Calculated properties

Compound & System & Functional & Remark & ICOHP_avg,before of retained Ru–Ru back bonds for surface Ru that ends up bonded to 1 added Br [eV] & ⟨ICOHP⟩ of intact Ru–Ru backbonds, after modification, surface Ru with 1 added Br [eV] \\
\hline
Br-covered Ru(0001) at a coverage of 4.0 Br atoms/nm², starting from the clean surface & 0.76 nm² cell & r²SCAN+rVV10 & from a provisional projection & -1.57 & -1.51 \\